Calculations on an O atom (bonded to 2 Zn at 1.87 to 1.89 Å and 1 In at 2.07 Å; 1.2 Å into the amorphous InGaZnO4 from the interface) in a stack of model 2 of an amorphous SiO2 film on amorphous InGaZnO4 with PBEsol ΔSCF on HSE06 geometries (remark: atoms' shifts narrowly missed their lab check; one small model of the interface) yield an O 1s chemical shift from the average binding energy in the bulk-like region of the amorphous InGaZnO4 of -0.44 eV, an initial-state component of the oxygen 1s chemical shift from the mean peak position inside the amorphous InGaZnO4 of -0.55 eV and an O 1s final-state shift vs. the mean BE inside the a-InGaZnO4 layer of 0.11 eV.
Calculations on neutral Si–Ge bond hydrolysis in SiH2(OH)–Ge(GeH3)3 (SiGe cluster model) in water (3 further explicit waters, in pure water, direct path with no adduct) with B3LYP-D4/C-PCM (remark: this method missed its lab check; ωB97M-V's barriers for Ge and SiGe are far above those from measured etch rates) yield a Gibbs energy change at 25 °C on going from the structure at the foot of the ωB97M-V barrier to the one at its top of 76.3 kJ/mol.
Calculations on a free-standing wurtzite (P6_3mc) ZnO(0001) slab with 3 cation layers (2×2 cell, with 2 × (F⁻ added on the positive face and H⁺ added on the negative face) per 36 Å² cell) with r²SCAN+rVV10 (remark: not checked against measurements) yield a mean bond length of oxygen with 3 cation neighbours on the negatively polarised face of 1.90 Å, an average partial charge (Bader) of O with cation coordination number 3 at the negative polar surface of -1.25 e, an average cation–OH bond length for 3-fold coordinated OH on the negative polar surface of 2.05 Å and a Bader charge averaged over OH species bonded to 3 cations at the surface with negative bound charge of -0.65 e.
With ωB97X-D3(BJ), we obtain for the transition state of the gas-phase reaction RuO4 + Si(NH2)4 → RuO3(NHSi(NH2)3)(OH) (singlet path; second reactant: a molecular model of an amino group; surface modeled: silicon nitride) (remark: spin-contaminated) a magnitude of the imaginary vibrational frequency of 1438 cm^-1, an overall charge on the first reactant's atoms by Hirshfeld (stockholder) partitioning of -0.06 e and a magnitude of the net spin population on the first reactant's atoms of 0.15.
Calculations on layered hexagonal Al0.67Sc0.33N doped with 8.33 cat% La, held flat (clamped to the wurtzite phase's (0001) plane at +2% biaxial strain, one quasi-random Al28Sc16La4N48 cell) with r²SCAN+rVV10 yield an effective coordination number around N of 3.6 and an average length of bonds to N of 1.968 Å.
Calculations on the aqueous conversion of [Ge(C6H6O7)(OH)2(H2O)] (trigonal bipyramidal, singlet, ligand bound by 1 alcohol O and 1 carboxyl O, protonated at carboxyl O ×2) to [Ge(C6H6O7)(OH)2] (tetrahedral, singlet, ligand bound by 1 alcohol O and 1 carboxyl O, protonated at carboxyl O ×2) (balanced by liquid water; ligand, in any protonation state: citrate) with r²SCAN-D4/SMD//B3LYP-D4 with no outer waters (remark: not checked against measurements) yield a standard Gibbs energy difference (products − reactants) at 25 °C of 6.6 kJ/mol.
Calculations on the gas-phase silylation Si(CH3)3(N(CH3)2) + SiH4 → CH3Si(CH3)2SiH3 + HN(CH3)2 with ωB97M-V//ωB97X-D3(BJ) (remark: not checked against measurements) yield a molar reaction enthalpy ΔrH at T = 298 K of 69.8 kJ/mol, a Gibbs free energy of reaction at 100 °C and 1 bar of 59.7 kJ/mol, a Gibbs free energy of reaction at 200 °C and 1 bar of 56.8 kJ/mol, a Gibbs free energy of reaction at 300 °C and 1 bar of 53.8 kJ/mol and a Gibbs free energy of reaction at 400 °C and 1 bar of 50.8 kJ/mol.
Calculations on CH3C(C)NCHCHN* → CH3CC* + NCHCHN* on Al/Ni-terminated NiAl(110) with rev-vdW-DF2 (remark: not checked against measurements) yield a ΔEr (each adsorbed species calculated separately) of 0.11 eV.
With HSE06 on r²SCAN+rVV10 geometries, we obtain for polar orthorhombic (Pca21) Hf0.5Zr0.5O2 with Sb on 12.5% of the cation sites and compensating vacancies on 3.12% of the O sites (stress-free, one quasi-random Hf14Zr14Sb4O62 cell, uniform polarization reversal through the tetragonal structure) a calculated bandgap energy (at the transition state) of 3.38 eV.
Calculations on RuO(EtCp) adsorbed on Ru(10-11) with rev-vdW-DF2 yield a shortest adsorbate-surface Ru-Ru bond length of 2.61 Å, a shortest O–Ru bond length between adsorbate and surface of 2.04 Å, a longest C-C bond length in the adsorbate of 1.53 Å, a longest Ru-C bond length in the adsorbate of 2.28 Å and an intra-adsorbate Ru–O bond length of 2.06 Å.
With HSE06 (partly with r²SCAN force constants) + T-matrix and Boltzmann transport, we obtain for an Ir_Al center in wurtzite AlN (P6_3mc) (charge +2, no free-carrier scattering, averaged over directions) (remark: the same calculation in r2SCAN missed its lab check on dopants that give free carriers; the defect's scattering is probably a little low; from a small supercell, whose images affect the defect strongly) a κL at 300 K with 1 × 10¹⁷ defects/cm³ of 336 W/(m K), a lattice component of the thermal conductivity at 300 K with 1 × 10¹⁸ defects per cm³ of 312 W/(m K), a κ_lat(300 K) at a defect concentration of 1×10¹⁹ cm⁻³ of 232 W/(m K), a lattice thermal conductivity at 300 K for a defect concentration of 1 × 10²⁰ cm⁻³ of 97.6 W/(m K) and a κ_lat(300 K) at a defect concentration of 1×10²¹ cm⁻³ of 23.3 W/(m K).
With rev-vdW-DF2//r²SCAN+rVV10, we obtain for the reaction [C5H4N]* + Mo(CO)6 → [C5H4N]Mo(CO)5* + CO at a full inhibitor layer of pyridine (bound by pyridine → C5H4N* + ½ H2; 4.7 per nm²), less one molecule per cell, on bare W(110) (1.48 nm² cell) (remark: not checked against measurements; other bonds change too) a ΔE_rxn (separated reactants → separated products) of -0.85 eV.
With HSE06 on r²SCAN+rVV10 geometries, we obtain for tetragonal (P42/nmc) ZrO2 with Ga on 6.25% of the cation sites and compensating vacancies on 1.56% of the O sites (clamped to the polar phase's (001) plane at 0% biaxial strain, in its own lowest orientation, one quasi-random Zr30Ga2O63 cell) (remark: not checked against measurements) a calculated bandgap energy (counting any defect levels) of 5.42 eV.
Calculations on the loss of one H atom from adsorbed CH3NH to the Ni(111) surface, leaving CH3N* and H* with harmonic transition-state theory on r²SCAN+rVV10//rev-vdW-DF2 (remark: the same calculation in rev-vdW-DF2 missed its lab check on barriers) yield a log10(kf/s⁻¹) at 200 °C of 8.1, a log10(kf/s⁻¹) at 300 °C of 9.1, a log10(kf/s⁻¹) at 400 °C of 9.8 and a log10 of the backward rate constant in site⁻¹ s⁻¹ at 300 °C and unit coverages of 4.0.
With DFT-r2SCAN, we obtain for hydrogen–vacancy complex (one H in V_O) in amorphous InGaZnO4 quenched at a rate of 270 K ps⁻¹ (charge +1, with H bonded to Zn at 1.66 Å, Zn at 1.71 Å, and 2.58 Å from the nearest O) (remark: a learned potential made the glass; this method's wavenumbers just missed their lab check) a frequency of the highest harmonic H mode of 1508 cm^-1 and a net charge on H by Bader partitioning of -0.45 e.
With r²SCAN+rVV10, we obtain for HBr/TiO2(110) (rutile, 2.6 molecules nm⁻² adsorbed on the clean surface) (1.15 nm² cell) (remark: sensitive to the slab's thickness) a N_broken (back bonds, per cell) of 0.0.